Simulation summary

At the DFT (r2SCAN) level, Y3Au3Se4S2 (R3, no. 146) shows a formation enthalpy of -1.21 eV atom⁻¹.
At the DFT-PBE level, TiGa3O6 (R3) shows a maximum spin magnetic moment on a single atom of 0.799 Bohr magnetons.
At the DFT-PBEsol level, a neutral interstitial oxygen atom in fcc Au (27 atoms/cell) shows a largest displacement of a host atom of 0.288 Å.
At the WC level, CrWP2 (P3m1, no. 156) shows a density of states within about 0.4 eV of the Fermi energy of 0.568 states/eV per atom.
According to PET-MAD-S 1.6 (machine-learned potential), Si4Ge3C (P-43m, no. 215) has a volume per atom of 18.0 Å3/atom.
According to DFT-PBE, the (110) facet of alpha-WSi2 (11.4 Å thin film) has a vacuum work function of 4.29 eV. When WSi2 (I4/mmm) is measured, the work function is 4.7 eV (300 K).
According to DFT-PBE, the (11-20) facet of AlZn (R-3m, no. 166) (7.2 Å thin film) has an average nearest-neighbour interatomic distance of 2.714 Å, a film thickness (nucleus to nucleus) of 5.566 Å and a minimum distance between any two atoms of 2.698 Å.
At the DFT (LDA) level, a (100) thin film of BiIn (ca. 10 Å thick, outermost bismuth exchanged for antimony) shows a density of states within about 0.2 eV of the Fermi energy of 0.346 states/eV per atom.
At the DFT-PBE level, Al4PAs3 (Cm, no. 8) shows a minimum distance between any two atoms of 2.393 Å.
At the MS2 level, Al8TaTi3 (Imm2, no. 44) shows a density of states within about 0.4 eV of the Fermi energy of 0.443 states/eV per atom.
At the DFT-PBEsol level, a two-dimensional crystal of GeBiSbTe4 (remark: doubtful) shows an E_vac − E_CBM of 4.27 eV.
At the DFT-PBEsol level, a (001) thin film of CdO (ca. 7 Å thick, outermost cadmium exchanged for copper) shows a vacuum work function of 5.80 eV.